First-principles data

amorphous InGaZnO_x (In/Ga/Zn molar ratio 1/3/6), Zn atom (with a share of the trapped electrons; neighbours O at 1.92, 2.01 and 2.16 Å; nearest metal Zn at 2.43 Å; 1.52 Å from the defect) at an O vacancy (charge 0; the missing O was bonded to 1 Ga and 3 Zn; nearest metals Zn at 1.5 Å, Ga at 2.2 Å, Zn at 2.4 Å, Zn at 2.6 Å and Ga at 3.1 Å) / LAK on r²SCAN geometries (remark: such values missed their lab check; a learned potential made the glass; it may ionize in a larger cell) / ⁶⁷Zn NMR quadrupolar coupling parameter C_Q 31.3 MHz / asymmetry parameter η of the electric field gradient tensor 0.49
amorphous In-Zn mixed oxide with a molar In-to-Zn ratio of 1:2, Zn atom (bonded to 3 O and 1 H; to 4 O without the defect; 1.76 Å from the defect) at an O vacancy with two H 4.3 Å away (charge 0; as two H on metals; the missing O was bonded to 4 In; the metals nearest to the vacant site are In at 2.2 Å, In at 2.7 Å, In at 2.7 Å, In at 2.9 Å and Zn at 3.0 Å) / LAK on r²SCAN geometries (remark: such values missed their lab check; a learned potential made the glass; includes a lasting rearrangement of the glass) / ⁶⁷Zn NMR quadrupolar coupling parameter C_Q -23.7 MHz
amorphous In-Zn mixed oxide with a molar In-to-Zn ratio of 1:3, Zn atom (bonded to 4 O; 3.69 Å from the defect) at an O vacancy (charge +2; the missing O was bonded to 4 Zn; nearest metals Zn at 2.2 Å, Zn at 2.4 Å, Zn at 2.5 Å, Zn at 2.8 Å and Zn at 3.5 Å) / HSE06 on r²SCAN geometries (remark: such values missed their lab check; a learned potential made the glass; the sign means little, as η is near 1) / ⁶⁷Zn NMR quadrupolar coupling parameter C_Q -27.3 MHz
amorphous Ga-Zn mixed oxide with a molar Ga-to-Zn ratio of 1:2, Zn atom (bonded to 3 O at 1.85 to 2.00 Å), pristine, quenched model 4 / r2SCAN meta-GGA (remark: such values missed their lab check; a learned potential made the glass) / ⁶⁷Zn NMR quadrupolar coupling parameter C_Q 51.1 MHz / asymmetry parameter η of the electric field gradient tensor 0.68